DFT results

MgYPt4Al2 (R-3m) was studied in PBEsol (remark: without LO-TO splitting), where its highest zone-center phonon equals 385 cm⁻¹.
The (110) surface of PtK2 (Fm-3m, No. 225) (10.6 Å thick) was studied in HISS, where its ionization energy equals 3.84 eV.
Within PBEsol, AlHfC2 (P4/mmm, No. 123) is found to have an elastic constant C13 of 112.0 GPa, an elastic constant C33 of 360.8 GPa, an elastic constant C44 of 86.16 GPa, a Poisson's ratio (Hill average) of 0.269, a longitudinal speed of sound in a polycrystal of 6.500 km/s and a transverse speed of sound in a polycrystal of 3.654 km/s.
Within r2SCAN+SOC, TaVSi2P2 (P4mm) is found to have a density of states within about 0.4 eV of the Fermi level of 0.224 states/eV per atom.
NiMoF6 (R-3) was studied in AM05, where its largest spin moment on one atom equals 1.496 μB.
The (11-20) surface of CuAuF6 (R-3, No. 148) (10.6 Å thick) was studied in r2SCAN, where its electron affinity equals 8.63 eV.
Within PBEsol, the (001) surface of germanium(IV) oxide (GeO2) (C2/m, No. 12) (10.5 Å thick) is found to have a theoretical band gap of 2.54 eV. Experiment gives bulk GeO2 (rutile, P42/mnm) a band gap of 4.68 eV.
Within WC, BiCa4Te2Br (Cccm, No. 66) is found to have a volume of 31.2 Å³ per atom.
The (010) surface of AlPt4Sc2Si (Amm2, No. 38) (7.1 Å thick) was studied in HSE06, where its density of states within about 0.2 eV of the Fermi level equals 0.325 states/eV per atom.
The (010) surface of ordered PtGe0.5Si0.5 (Pmc21, No. 26) (12.0 Å thick) was studied in r2SCAN, where its density of states within about 0.2 eV of the Fermi level equals 0.404 states/eV per atom.
Cu2NiSr (R3m, No. 160) was studied in AM05, where its volume equals 18.6 Å³ per atom.
Within LDA, lanthanum yttriate (LaYO3) (C2/m, No. 12) (remark: doubtful) is found to have an electron effective mass of 1.09 electron masses.